Relaxed structures from a DFT study of the reaction Si3H8* + F* → SiH3SiH2SiH2* + HF* on Si-terminated NbSi2(10-12) precovered with 16.3 F per nm²

They can include metastable forms and reference structures, such as a clean host or a free molecule. Learned potentials proposed many of the starting structures, and made any amorphous part.

A slab (F25Nb27Si60), relaxed in rev-vdW-DF2 with the first 45 atoms held:
112
Lattice="14.3393 0 0 -4.658 10.7008 0 0 0 27.5" pbc="T T F"
Si 10.837 1.617 6
Si 6.56 2.243 6.037
Si -0.275 5.184 6
Si 9.787 5.81 6.037
Si 2.952 8.751 6
Si -1.325 9.377 6.037
Si 13.782 0.504 6.487
Si 2.67 4.071 6.487
Si 5.897 7.638 6.487
Nb 8.364 0.541 6.881
Si 4.105 1.081 6.863
Nb 11.592 4.108 6.881
Si 7.332 4.648 6.863
Nb 0.479 7.674 6.881
Si 10.559 8.215 6.863
Nb 0.284 2.986 7.313
Nb 3.511 6.553 7.313
Nb 6.738 10.12 7.313
Nb 1.702 0.082 7.744
Nb 4.929 3.648 7.744
Nb 8.156 7.215 7.744
Si 9.119 3.031 7.763
Si -1.993 6.598 7.763
Si 1.234 10.165 7.763
Si 12.238 1.901 8.138
Si 1.126 5.468 8.138
Si 4.353 9.035 8.138
Si 6.803 2.023 8.588
Si 2.526 2.649 8.626
Si 10.03 5.59 8.588
Si 5.753 6.216 8.626
Si -1.082 9.157 8.588
Si 8.981 9.783 8.626
Si 9.748 0.911 9.076
Si -1.364 4.478 9.076
Si 1.863 8.045 9.076
Nb 4.331 0.947 9.47
Si 0.071 1.487 9.451
Nb 7.558 4.514 9.47
Si 3.298 5.054 9.451
Nb 10.785 8.081 9.47
Si 6.525 8.621 9.451
Nb 10.589 3.393 9.901
Nb -0.523 6.96 9.901
Nb 2.704 10.526 9.901
Nb 11.998 0.493 10.28
Nb 0.866 4.073 10.344
Nb 4.097 7.628 10.326
Si 5.117 3.404 10.354
Si 8.334 7 10.393
Si -2.761 10.538 10.353
Si 8.25 2.278 10.698
Si 0.356 9.433 10.749
Si 11.452 5.893 10.762
Si 2.787 2.387 11.198
Si 6.038 5.94 11.173
Si 9.207 9.54 11.217
Si 12.806 3.055 11.269
Si 1.732 6.616 11.26
Si 4.916 10.182 11.344
Si 5.746 1.29 11.612
Si 8.992 4.9 11.605
Si -2.213 8.45 11.739
Nb 0.314 1.37 11.962
Nb 6.783 8.459 12.035
Nb 3.544 4.899 12.078
Si -0.8 5.498 12.08
Si 2.483 9.11 12.1
Si 10.402 1.917 12.156
Nb 6.7 3.71 12.396
Nb 3.46 0.165 12.5
Nb 9.825 7.366 12.528
Nb 0.043 7.951 12.843
Si 12.043 0.231 12.876
Nb 7.917 0.981 12.948
Si 1.306 3.615 12.942
Nb 11.167 4.388 12.851
Si 4.753 7.172 12.852
Si -3.621 10.034 13.281
Si 4.339 3.307 13.884
F 3.751 1.726 14.091
Si 13.421 1.906 14.08
F 0.168 9.937 14.059
F 11.212 6.312 14.151
Si 2.748 6.038 14.256
F 9.961 8.897 14.257
F 12.432 3.23 14.412
F 7.304 4.308 14.42
F 8.682 6.651 14.352
F 1.304 6.879 14.402
F -2.348 10.253 14.385
F 0.85 4.087 14.459
F 3.702 7.475 14.483
Si 7.298 7.661 14.494
F 9.78 3.853 14.583
Si 8.339 2.956 14.654
Si -1.588 7.036 14.76
Si 1.728 10.621 14.787
F 5.285 9.436 15.047
Si 9.331 0.229 15.138
F 6.329 6.637 15.277
F 4.728 3.545 15.412
F 10.62 1.135 15.524
F 1.972 9.231 15.549
F -0.57 1.476 15.573
F -1.125 5.731 15.566
F 2.857 5.47 15.734
F 7.785 8.644 15.655
F 5.649 0.835 15.869
F -2.259 7.956 15.882
F 8.189 2.865 16.235
F 8.532 0.165 16.535
